Computed values

[r²SCAN] IrO6ScSr (space group P312): Vzz(Sr) = -3.42 ×10²¹ V/m², (Vxx − Vyy)/Vzz at the Sr site = 0.00, magnitude of the Sr quadrupole coupling constant = 25.2 MHz, highest Sr NQR frequency = 4.21 MHz, Vzz(Sc) = 1.37 ×10²¹ V/m², (Vxx − Vyy)/Vzz at the Sc site = 0.00
[r²SCAN] Ge6Rh4Sr (space group I-42m): intraband plasma frequency = 2.81 eV, Fermi velocity vF (rms) = 5.44 ×10⁵ m/s, product of electrical resistivity ρ and carrier mean free path λ = 36.9 ×10⁻¹⁶ Ω m², smallest intraband plasma frequency = 1.25 eV, max. plasma freq. = 3.33 eV, electrical resistivity times electron mean free path (ρ·λ) for transport along the best axis = 26.9 ×10⁻¹⁶ Ω m²